First-principles data

Within RPBE//rev-vdW-DF2, cleavage of hydrogen from surface-bound Si₃H₈, with SiH₃SiHSiH₃ and H both staying adsorbed, on C54-TiSi₂(111) terminated by silicon (remark: it probably has a faster way to split; the reactant is unbound in this method, so this means little; the top lies below the separated reactants or products) is found to have a transition-state energy relative to the adsorbed reactant of -0.18 eV.
Within RPBE//rev-vdW-DF2, *CH₂NCH₂ → *CH₂NCH + *H on t-MoSi₂(112) (tetragonal phase, Si-terminated) is found to have a transition-state energy relative to the adsorbed reactant of 1.28 eV.
CH₃C(C)C(CH₂)CH₃* dissociation to CH₃C(C)C(CH)CH₃* + H* at the (0001) surface of ruthenium was studied in r²SCAN+rVV10//rev-vdW-DF2 (remark: the same calculation in rev-vdW-DF2 missed its lab check), where its transition-state energy relative to the adsorbed reactant equals 0.16 eV.
the reaction C2H6* → C2H5* + H* on Al/Ir-terminated IrAl(110) was studied in r²SCAN+rVV10//rev-vdW-DF2 (remark: the same calculation in rev-vdW-DF2 missed its lab check), where its transition-state energy relative to the adsorbed reactant equals 0.49 eV and its energy of the activated complex relative to the reactant in the gas phase equals 0.23 eV.
transfer of NO from adsorbed Co(NO) to the Co(0001) surface, leaving a Co adatom was studied in rev-vdW-DF2 (remark: this method missed its lab check; a ligand is bound by another atom than usual), where its transition-state energy relative to the adsorbed reactant equals 0.21 eV.
Within RPBE//rev-vdW-DF2, the reaction cyclo[C(CH2CH3)(SiH)CHCHCHCH]* → cyclo[C(CH2CH3)(Si)CHCHCHCH]* + H* on Ni/Si-terminated NiSi(111) (remark: the surface itself rearranges) is found to have a transition-state energy relative to the adsorbed reactant of 0.69 eV.
the reaction AlH(EtCp)* → AlH* + (EtCp)* on Al-terminated RuAl(100) was studied in rev-vdW-DF2 (remark: this method missed its lab check; DFT didn't follow the whole path), where its transition-state energy relative to the adsorbed reactant equals 0.40 eV.
Within rev-vdW-DF2, the reaction Ni(acac)2* → Ni(CH3C(O)CC(CH3)O)(acac)* + H* on Al/Ni-terminated NiAl(110) precovered with 2.4 CH3 per nm² (1.64 nm² cell, acac: acetylacetonate) (remark: this method missed its lab check on clean surfaces' barriers) is found to have a transition-state energy relative to the adsorbed reactant of 1.85 eV and a change in transition-state energy from the clean surface, with both energies relative to the gas of 0.04 eV.